First-principles data

Calculations on Al(Me-amd)(CH3)2 adsorbed on Al-terminated θ-CuAl2(001) (Me-amd: N,N'-dimethylacetamidinate) with rev-vdW-DF2 (remark: this method missed its lab check on binding energies; some starts fell apart, so it may be short-lived) yield an adsorption Gibbs free energy ΔG_ads(T, p) at T = 200 °C and p = 10 Pa, harmonic approximation of -0.08 eV and an adsorption Gibbs free energy ΔG_ads(T, p) at T = 300 °C and p = 10 Pa, harmonic approximation of 0.27 eV.
Calculations on an O atom (bonded to 3 In and 1 Zn; 2.65 Å from the defect) at an O vacancy (charge +2; the missing O was bonded to 2 In and 1 Zn; nearest metals Zn at 2.2 Å, In at 2.3 Å, In at 2.4 Å, Zn at 2.7 Å and In at 3.0 Å) in amorphous In-Ga-Zn-O (In:Ga:Zn = 3:1:2) with r2SCAN (remark: not checked against measurements; a learned potential made the glass; includes a lasting rearrangement of the glass; without the cell's charged background, about 0.2 eV higher per unit of positive charge; with the core hole its sign may differ) yield an initial-state chemical shift of the O 1s binding energy from its mean in the defect-free film of 0.18 eV and a defect-induced initial-state shift in the O 1s binding energy of the same atom of 0.23 eV.
With PBEsol with a finer k-mesh on r²SCAN+rVV10 geometries, we obtain for an orthorhombic (Pca2_1) HfO2(001) ferroelectric capacitor with Mo(110) electrodes at zero bias (8 cation planes thick, bcc Mo strained to fit the film, abrupt single-domain model, polarization counted from cubic fluorite, with 1 O removed for each outermost cation at its top interface, polarized away from the top interface) (remark: not checked against measurements; an energy is sensitive to the k-mesh; includes any change in the interface's reconstruction) a relative formation energy ΔE_f (stoichiometric interface as zero, O2 reservoir at 0 K, uncorrected) of 4.31 eV per O removed.
Calculations on an O atom (bonded to 1 Ga and 2 Zn at 1.79 to 1.93 Å) in a-Ga-Zn-O (cation ratio Ga:Zn = 1:5) (defect-free, melt-quenched sample 5) with HSE06 on r²SCAN geometries (remark: such values missed their lab check; a learned potential made the glass; the sign means little, as η is near 1) yield a C_Q(¹⁷O) of 3.96 MHz.